DFT results

CuPtAl12 (space group R-3) was studied in MACE-MPA-0 (machine-learned potential), where its K0 equals 95 GPa.
Within PET-OMAD-S (machine-learned potential), AgCuGa₂Se₄ (space group P1, No. 1) is found to have a K0 of 59 GPa.
Co₃NiRu (space group Imm2, No. 44) was studied in MACE-MPA-0 (machine-learned potential), where its K0 equals 214 GPa.
Co₃O₄Sr (space group Cmmm, No. 65) was studied in MACE-MPA-0 (machine-learned potential), where its K0 equals 65 GPa.
CoMn₂NiPt₂ (space group P4mm, No. 99) was studied in MACE-MPA-0 (machine-learned potential) (remark: not the ground state), where its K0 equals 176 GPa.
IrOSr₆ (space group P3̄1m, No. 162) was studied in DFT (PBEsol), where its K0 equals 18 GPa.
Cl₆KNa₂Y (space group R3, No. 146) was studied in DFT (PBEsol), where its K0 equals 20 GPa.
Within DFT (PBEsol), AsSSc (space group P4/nmm, No. 129) is found to have a K0 of 103 GPa.
Cd2Zn4Se3S3 (space group P1) was studied in PET-OMAD-S (machine-learned potential), where its K0 equals 64 GPa.
BiIn₂LaTe₄ (space group P2/m, No. 10) was studied in N12, where its K0 equals 28 GPa.
AsO₆Y₃ (space group R3̄, No. 148) was studied in r2SCAN meta-GGA, where its K0 equals 148 GPa.
Within MACE-MPA-0 (machine-learned potential), InOTe₂Y (space group P4/nmm, No. 129) is found to have a K0 of 32 GPa.
Within DFT (PBEsol), Cr₄Mg (space group I4/m, No. 87) is found to have a K0 of 189 GPa.
Within MACE-MPA-0 (machine-learned potential), Co₃Ru₃TiW (space group P4̄m2, No. 115) is found to have a K0 of 251 GPa.
Within DFT (PBEsol), Au₃V (space group I4/mmm, No. 139) (remark: not the ground state) is found to have a K0 of 167 GPa.
Co₂Ni₄PdPt (space group P4̄m2, No. 115) was studied in EAM (force field), where its K0 equals 186 GPa.
Within HSE12, ReTa₂ (space group I4/mmm, No. 139) is found to have a K0 of 273 GPa.
Within PET-OMat-S (machine-learned potential), Ag₁₂In₃Sn (space group P4/mmm, No. 123) is found to have a K0 of 75 GPa.
AsBaK (space group F4̄3m, No. 216) was studied in SOGGA, where its K0 equals 24 GPa.
MgSe₂Zn (space group R3m, No. 160) was studied in DFT (PBEsol), where its K0 equals 55 GPa.
Co₃Ni (space group R3̄m, No. 166) was studied in MACE-MPA-0 (machine-learned potential), where its K0 equals 205 GPa.
Within DFT (PBEsol), CuNV₃ (space group Pm3̄m, No. 221) (on the lattice of Co3CuN) is found to have a K0 of 413 GPa.
Within DFT (PBEsol), GaInPSb (space group P4̄m2, No. 115) is found to have a K0 of 58 GPa.
CGa₂Hf₆ (space group P4/mmm, No. 123) was studied in DFT (PBEsol), where its K0 equals 135 GPa.